[RPBE on rescaled r2SCAN geometries] MoP (P-6m2, No. 187), B in an interstitial position, in equilibrium with B2H6 and H2 at 1 bar each, compound phases excluded (remark: not checked against measurements): log₁₀ solubility of B (B/host atomic ratio) at 100 °C = -26.2, log₁₀ solubility of B (B/host atomic ratio) at 400 °C = -12.3, log₁₀ solubility of B (B/host atomic ratio) at 800 °C = -5.7
[r²SCAN] TiAlN2 (I41/amd, No. 141), B in an interstitial position, in equilibrium with B2H6 and H2 at 1 bar each, compound phases excluded (remark: not checked against measurements): log₁₀ solubility of B (B/host atomic ratio) at 100 °C = -72.9, log₁₀ solubility of B (B/host atomic ratio) at 400 °C = -38.1, log₁₀ solubility of B (B/host atomic ratio) at 800 °C = -21.9
[PBEsol on rescaled r2SCAN geometries] ScAl (Pm-3m, No. 221), B in an interstitial position, in equilibrium with B2H6 and H2 at 1 bar each, compound phases excluded (remark: not checked against measurements): log₁₀ solubility of B (B/host atomic ratio) at 100 °C = -7.8, log₁₀ solubility of B (B/host atomic ratio) at 400 °C = -2.0
[PBEsol on rescaled r2SCAN geometries] Ta (Im-3m, No. 229), B in an interstitial position, in equilibrium with B2H6 and H2 at 1 bar each, compound phases excluded (remark: the same calculation in r2SCAN missed its lab check on heats of solution; beyond the dilute limit, so only a formal value): log₁₀ solubility of B (B/host atomic ratio) at 100 °C = 4.3, log₁₀ solubility of B (B/host atomic ratio) at 400 °C = 4.8, log₁₀ solubility of B (B/host atomic ratio) at 800 °C = 5.2